According to HSE06 ΔSCF on r2SCAN+rVV10 geometries, a C atom (in C6H18N3Ti; bonded to 3 H and N; one of 6 alike) of the adsorbed product of the step O-H* + Ti(NMe2)4 → O-Ti(NMe2)3* + HNMe2 on Ge(100)-(2×1), with one OH and one H on each dimer, and every OH on the same side of the row (coverage 0.78 per nm²) (remark: its lab check passed, but had no case like this; the product may have lower forms) has a C 1s binding energy (referenced to the vacuum level of the adsorbate-free surface, calibrated to one measured line) of 289.91 eV.

At the r2SCAN ΔSCF on r2SCAN+rVV10 geometries level, a C atom (bonded to H, N and 2 C; one of 2 alike) of intact adsorbed SiH3(NiPr2) on bare W(110) (coverage 0.88 per nm²) (remark: its lab check passed, but had no case like this; partly dissociated, with a bond stretched by over 18%; at best metastable, as a reacted form is lower; the hole is probably overscreened in this small cell; a charge-transfer final state, so the main line may lie higher) shows a C 1s BE (vs. EF, one-point calibration to experiment) of 285.76 eV.

According to PBEsol ΔSCF on r2SCAN+rVV10 geometries, a C atom (bonded to 3 H and B; one of 2 alike) of intact adsorbed BMe3 on hydroxylated (-111) surface of monoclinic HfO2 with 2.3 terminal and 2.3 bridging OH groups per nm² (coverage = 0.76/nm2) (remark: its lab check passed, but had no case like this) has a C 1s binding energy (referenced to the vacuum level of the adsorbate-free surface, calibrated to one measured line) of 287.97 eV.

According to r2SCAN ΔSCF on r2SCAN+rVV10 geometries, a C atom (in C6H16NSi; bonded to 3 H and C; one of 4 alike) of reacted SiH3(NiPr2) (split into C6H16FNSi (with F from the slab, with no bond to the surface) and H (on Si)) on dimerized Si(100) (2×1) with a monolayer of F, one on each dimer atom (coverage = 0.85/nm2) (remark: its lab check passed, but had no case like this; other products may be lower) has a C 1s binding energy (referenced to the vacuum level of the adsorbate-free surface, calibrated to one measured line) of 290.09 eV.

According to PBEsol ΔSCF on r2SCAN+rVV10 geometries, a C atom (bonded to H and 2 C, and to La of the surface) of intact adsorbed acetylacetone (enol) on hydroxylated hexagonal La2O3(0001), with 10.0 OH per nm² (coverage 0.83 per nm²) (remark: its lab check passed, but had no case like this; one of several forms of this termination; the surface is metastable, as it has a lower form; at best metastable, as a reacted form is lower; a bond of the surface opens; a little less sure, as it converged slowly) has a C 1s binding energy (referenced to the vacuum level of the adsorbate-free surface, calibrated to one measured line) of 287.47 eV.

At the r2SCAN ΔSCF on r2SCAN+rVV10 geometries level, a C atom (in C12H10Co2O6; bonded to O and Co; one of 5 alike) of reacted dicobalt hexacarbonyl tert-butylacetylene (rearranged) on bare monoclinic ZrO2(-111) (coverage 0.75 per nm²) (remark: its lab check passed, but had no case like this; other products may be lower; less sure, as electrons probably drifted into a level that the hole pulls down) shows a C 1s binding energy (referenced to the vacuum level of the adsorbate-free surface, calibrated to one measured line) of 292.94 eV.

At the HSE06 ΔSCF on r2SCAN+rVV10 geometries level, a C atom (in C4H12N, which has no bond to the surface; bonded to 2 H, N and C; one of 2 alike) of reacted HNEt2 (turned into C4H12N (with H from the slab, with no bond to the surface)) on alpha-quartz SiO2(0001) bearing 9.7 geminal silanol groups per square nanometer (coverage = 0.70/nm2) (remark: its lab check passed, but had no case like this; other products may be lower) shows a C 1s binding energy (referenced to the vacuum level of the adsorbate-free surface, calibrated to one measured line) of 292.51 eV.

According to PBEsol ΔSCF on r2SCAN+rVV10 geometries, a C atom (bonded to 2 H, N and C; C-N 1.51 Å, C-C 1.52 Å) of intact adsorbed Hf(NEtMe)4 on clean AlN(10-10) surface (coverage = 0.59/nm2) (remark: its lab check passed, but had no case like this; partly dissociated, with a bond stretched by over 18%; at best metastable, as a reacted form is lower) has a C 1s binding energy (referenced to the vacuum level of the adsorbate-free surface, calibrated to one measured line) of 290.27 eV.

At the RPBE ΔSCF on r2SCAN+rVV10 geometries level, a C atom (bonded to 3 H and C; C-C 1.52 Å) of intact adsorbed Ru(EtCp)2 on clean (110) surface of molybdenum (coverage = 0.89/nm2) (remark: its lab check passed, but had no case like this; partly dissociated, with a bond stretched by over 18%) shows a C 1s BE (vs. EF, one-point calibration to experiment) of 284.94 eV.

According to PBEsol ΔSCF on r2SCAN+rVV10 geometries, a C atom (in C6H18N3Ti; bonded to 3 H and N; 2.9 Å above the adsorbate-free surface's top heavy atom) of reacted TiCp(NMe2)3 (split into C6H18N3Ti (on Si and Ti) and C5H5 (on Ti)) on TiSi2(001) (Strukturbericht C54, clean surface) (coverage = 0.64/nm2) (remark: its lab check passed, but had no case like this; the thin slab distorts; the surface is metastable, as it has a lower form; other products may be lower) has a C 1s BE (vs. EF, one-point calibration to experiment) of 285.93 eV.

According to RPBE ΔSCF on r2SCAN+rVV10 geometries, a C atom (bonded to H, 2 C and Ru; one of 5 alike) of intact adsorbed (benzene)(1,3-cyclohexadiene)ruthenium on O-precovered Ru(0001) (0.25 ML, hcp sites, 2×2) (coverage = 0.99/nm2) (remark: its lab check passed, but had no case like this; partly dissociated, with a bond stretched by over 18%; at best metastable, as a reacted form is lower) has a C 1s BE (vs. EF, one-point calibration to experiment) of 284.33 eV.

According to PBEsol ΔSCF on r2SCAN+rVV10 geometries, a C atom (in C4H10AlO; bonded to 3 H and Al) of the adsorbed product of the step O-H* + AlMe2(OiPr) → O-AlMe(OiPr)* + CH4 on amorphous Ta2O5 surface at a coverage of 4.7 OH per nm² (coverage = 0.79/nm2) (remark: its lab check passed, but had no case like this; one small patch, and a learned potential made the glass; the surface is metastable, as it has a lower form; the product may have lower forms) has a C 1s binding energy (referenced to the vacuum level of the adsorbate-free surface, calibrated to one measured line) of 288.00 eV.

At the PBEsol ΔSCF on r2SCAN+rVV10 geometries level, a C atom (bonded to 3 H and Si; one of 3 alike) of intact adsorbed SiMe3(NMe2) on bare Ta(110) (coverage 0.81 per nm²) (remark: its lab check passed, but had no case like this; the hole is probably overscreened in this small cell; a charge-transfer final state, so the main line may lie higher) shows a C 1s BE (vs. EF, one-point calibration to experiment) of 285.23 eV.

According to PBEsol ΔSCF on r2SCAN+rVV10 geometries, a C atom (bonded to H, N and C; one of 2 alike) of intact adsorbed pyridine on clean Cu2O(111) surface (coverage = 0.81/nm2) (remark: its lab check passed, but had no case like this; another termination may be more stable; the surface is metastable, as it has a lower form; includes a rearrangement of the slab; less sure, as electrons probably drifted into a level that the hole pulls down) has a C 1s binding energy (referenced to the vacuum level of the adsorbate-free surface, calibrated to one measured line) of 291.23 eV.

At the HSE06 ΔSCF on r2SCAN+rVV10 geometries level, a C atom (in a molecule with no bond to the surface; bonded to H and 2 C; one of 5 alike) of intact adsorbed benzaldehyde on hydroxylated α-Al2O3(0001), with 15.3 bridging OH per nm² (coverage 0.73 per nm²) (remark: its lab check passed, but had no case like this; less sure, as electrons probably drifted into a level that the hole pulls down) shows a C 1s binding energy (referenced to the vacuum level of the adsorbate-free surface, calibrated to one measured line) of 289.71 eV.

According to HSE06 ΔSCF on r2SCAN+rVV10 geometries, a C atom (bonded to H, N and C; one of 2 alike) of intact adsorbed pyridine on hydroxylated w-ZnO(0001) with a bridging OH coverage of 5.6 nm⁻² (coverage = 0.92/nm2) (remark: the slab has an unscreened polarization field; the slab's own field lowers the top's lines by roughly 0.2 eV against the substrate's; a bond of the surface opens; less sure, as electrons probably drifted into a level that the hole pulls down) has a C 1s binding energy (referenced to the vacuum level of the adsorbate-free surface, calibrated to one measured line) of 290.05 eV.

According to r2SCAN ΔSCF on r2SCAN+rVV10 geometries, a C atom (in CO; bonded to O, and to 3 Pd of the surface) of reacted W(CO)6 (split into C5O5W (on Pd) and CO (on Pd)) on clean (111) surface of palladium (coverage = 0.95/nm2) (remark: its lab check passed, but had no case like this; other products may be lower) has a C 1s BE (vs. EF, one-point calibration to experiment) of 285.54 eV.

According to PBEsol ΔSCF on r2SCAN+rVV10 geometries, a surface C atom (bonded to 3 C, and to C of the adsorbate; 0.1 Å above the adsorbate-free surface's top heavy atom) beside reacted Hf(NMe2)4 (split into C8H23HfN4 (on C) and H (on C)) on clean diamond C(100)(2×1), symmetric-dimer reconstruction (coverage = 0.99/nm2) (remark: its lab check passed, but had no case like this; other products may be lower) has a C 1s binding energy (referenced to the vacuum level of the adsorbate-free surface, calibrated to one measured line) of 290.84 eV and a binding energy offset of the carbon 1s photoemission peak from the substrate's own peak of -0.22 eV.

At the r2SCAN ΔSCF on r2SCAN+rVV10 geometries level, a C atom (bonded to 3 H and C) of intact adsorbed EtSH on chlorinated rutile TiO2(110), with 2.6 terminal Cl and 2.6 bridging Cl per nm² (coverage 0.87 per nm²) (remark: its lab check passed, but had no case like this) shows a C 1s binding energy (referenced to the vacuum level of the adsorbate-free surface, calibrated to one measured line) of 290.68 eV.

At the r2SCAN ΔSCF on r2SCAN+rVV10 geometries level, a C atom (in C2H6GaO3; bonded to 3 H and O) of the adsorbed product of the step O-GaMe2* + O3 → O-GaMe(OOOMe)* (earlier: GaMe3 binds at O-H and loses Me as CH4) on (010)-oriented β-Ga2O3 with a hydroxylated surface (terminal OH: 5.8 × 10¹⁴ cm⁻², bridging OH: 5.8 × 10¹⁴ cm⁻²) (coverage = 0.73/nm2) (remark: its lab check passed, but had no case like this; the product may have lower forms) shows a C 1s binding energy (referenced to the vacuum level of the adsorbate-free surface, calibrated to one measured line) of 291.14 eV.

At the RPBE ΔSCF on r2SCAN+rVV10 geometries level, a C atom (in CO; bonded to O, and to Ir of the surface) of the adsorbed product of the step Ni(CO)4 → Ni(CO)3* + CO* on clean (111) surface of iridium (coverage = 0.98/nm2) (remark: its lab check passed, but had no case like this; the product may have lower forms) shows a C 1s BE (vs. EF, one-point calibration to experiment) of 285.93 eV.

According to PBEsol ΔSCF on r2SCAN+rVV10 geometries, a C atom (bonded to 3 H and C) of intact adsorbed EtI on clean (0001) surface of cobalt (coverage = 1.19/nm2) (remark: its lab check passed, but had no case like this; at best metastable, as a reacted form is lower; the hole is probably overscreened in this small cell) has a C 1s BE (vs. EF, one-point calibration to experiment) of 284.93 eV.

At the r2SCAN ΔSCF on r2SCAN+rVV10 geometries level, a C atom (in a molecule with no bond to the surface; bonded to 3 H and Si; C-Si 1.86 Å; one of 3 alike) of intact adsorbed SiMe4 on bare amorphous InGaZnO4 (coverage 0.86 per nm²) (remark: its lab check passed, but had no case like this; one small patch, and a learned potential made the glass) shows a C 1s binding energy (referenced to the vacuum level of the adsorbate-free surface, calibrated to one measured line) of 290.16 eV.

At the r2SCAN ΔSCF on r2SCAN+rVV10 geometries level, a C atom (in C6H18HfN3; bonded to 3 H and N; one of 6 alike) of the adsorbed product of the step N-H* + Hf(NMe2)4 → N-Hf(NMe2)3* + HNMe2 on θ-TaN(0001), with a full layer of NH in the places of the next N (coverage = 1.12/nm2) (remark: its lab check passed, but had no case like this; an idealized termination; the program warned about the relaxation's electronic state; the slab is probably too thin, so it may be 0.4 eV off; the product may have lower forms; the hole is probably overscreened in this small cell) shows a C 1s BE (vs. EF, one-point calibration to experiment) of 285.52 eV.